First-principles data

[r2SCAN with a full core hole] non-crystalline InGaZnO4, O atom (neighbours Ga at 1.83 Å (which has 4 O), Zn at 1.98 Å (5 O), In at 2.04 Å (5 O)), defect-free, quenched sample 3, 1 eV broadening, energy scale calibrated to ZnO's measured peak (remark: such values missed their lab check; a learned potential made the glass): O K-edge absorption onset at a cross section of 0.25 Mb = 531.66 eV, centroid energy of the O K-edge absorption spectrum between 528 and 548 eV = 538.50 eV, energy of the 1st of 4 peaks in the oxygen K-edge X-ray absorption spectrum = 533.7 eV, O K-edge absorption peak energy (2nd of 4 peaks) = 535.2 eV, O K-edge absorption peak energy (3rd of 4 peaks) = 538.1 eV, O K-edge XANES peak energy (peak 4 of 4) = 544.2 eV